{"compound": "wurtzite AlN", "space_group": "P63mc", "system": "Sc on Al's site next to a vacancy of Al, charge -2, spin 1/2, about C1 symmetry, nucleus: Al with 4 N at 1.87 to 1.90 Å, 1.87 Å from the atom with the most spin, the lower in isotropic coupling's size of 2 such", "method": "r2SCAN on HSE06 geometries", "aluminum-27 nuclear quadrupole coupling eQV_zz/h [MHz]": 3.83, "atomic spin population (Voronoi partitioning) [electrons]": -0.003}
{"compound": "corundum (Al₂O₃)", "system": "substitutional Ca impurity at the Al site complexed with a substitutional Ge impurity at the Al site (Ca(Al)–Ge(Al)), charge +2, spin 1, about C1 symmetry, nucleus: Al with 6 O at 1.80 to 2.19 Å, 2.19 Å from the atom with the most spin", "method": "HSE06", "aluminum-27 nuclear quadrupole coupling eQV_zz/h [MHz]": -6.77, "asymmetry of the EFG tensor": 0.83, "atomic spin population (Voronoi partitioning) [electrons]": -0.006, "atomic s spin population ρs (PAW sphere) [electrons]": -0.003, "Np↑ − Np↓ in the atom's PAW sphere [electrons]": -0.004, "d-orbital spin population in the atom's PAW sphere [electrons]": -0.001}